Computed values

When gaseous PdH (name: palladium monohydride) is calculated with ωB97M-V//ωB97X-D3(BJ), the Pd 4d share of the extra electron's orbital in the relaxed anion is 40 %, the Pd 5s share of the extra electron's orbital in the relaxed anion is 37 %, the H 1s share of the extra electron's orbital in the relaxed anion is 15 %, the share of the extra electron's orbital in the relaxed anion that lies outside the free atoms' occupied shells is 9 % and the root-mean-square radius of the extra electron's orbital in the relaxed anion is 1.9 Å.
We ran ωB97M-V//ωB97X-D3(BJ) on gaseous PdO (name: palladium monoxide) and found that its Pd 4d share of the extra electron's orbital in the relaxed anion is 34 %, its Pd 5s share of the extra electron's orbital in the relaxed anion is 30 %, its O 2p share of the extra electron's orbital in the relaxed anion is 18 %, its share of the extra electron's orbital in the relaxed anion that lies outside the free atoms' occupied shells is 18 % and its root-mean-square radius of the extra electron's orbital in the relaxed anion is 1.8 Å.
When gaseous Pd(acac) (name: (acetylacetonato)palladium) is calculated with ωB97M-V//ωB97X-D3(BJ), the Pd 4d share of the extra electron's orbital in the relaxed anion is 82 %, the O 2p share of the extra electron's orbital in the relaxed anion is 12 % and the root-mean-square radius of the extra electron's orbital in the relaxed anion is 1.4 Å.